gaseous RhH(OAc)2⁻, doublet, anion of: bis(acetato)hydridorhodium by ωB97X-D3(BJ) → largest oxygen–rhodium–oxygen bond angle 172 °